First-principles data

We ran hybrid DFT (HSE06) on the nitrogen-on-oxygen substitutional defect in InGaZnO4 (amorphous, 270 K/ps cooling) (O site originally coordinated by two Ga at 1.90 and 2.04 Å and two In at 2.12 and 2.30 Å) (remark: a learned potential made the glass; not checked against measurements, and a related check on crystals missed; a single hole may be bound too weakly; one site in one model) and found that its effective correlation energy U is -0.68 eV.
When interstitial C near the interface of SiO2 on the polar faces of 4H-SiC (0.9 Å into the amorphous SiO2 from interface 2, the C face, (000-1), of 4H-SiC against SiO2, bonded to 2 O + 1 Si at charge +1, bonded to 2 O + 2 Si at charge -2) is calculated with hybrid DFT (HSE06) (remark: one site in one model; includes a wider rearrangement of the stack; the defect moves or rebonds away from this site; not converged with the cell's size; its depth differs with its charge; this method missed its lab check), the effective electron correlation energy, U_eff, of the defect in charge state -1 is 0.53 eV.